{"formula": "indium zinc oxide (amorphous, 2 In per 1 Zn)", "case": "Zn atom (bonded to 5 O; 3.10 Å from the defect) at an O vacancy with one H 2.7 Å away (charge -1; as H on metal; the missing O was bonded to 3 In and 1 Zn; the metals nearest to the vacant site are In at 1.5 Å, In at 2.1 Å, Zn at 2.2 Å, In at 2.4 Å and In at 3.7 Å)", "xc": "LAK on r2SCAN geometries", "remark": "such values missed their lab check; a learned potential made the glass; it may ionize in a larger cell; metals trap two of the electrons, and in HSE06 such forms are almost never as stable as charge +1", "quadrupole coupling C_Q of ⁶⁷Zn [MHz]": -23.5}